compound & system & method & remark & cell parameter a [Å] & cell parameter b [Å] & lattice parameter c [Å] \\
\hline
polar orthorhombic (Pca21) ZrO$_{2}$ with Al on 6.25% of the cation sites and compensating vacancies on 1.56% of the O sites & (001) film, +1% epitaxial strain, one Zr$_{30}$Al$_{2}$O$_{63}$ SQS supercell & DFT (PBEsol) & not checked against measurements & 5.293 & 5.084 & 5.029 \\